Simulation summary

We ran r2SCAN meta-GGA on PtCu4 (space group I4/m) and found that its average volume per atom is 12.3 A^3/atom.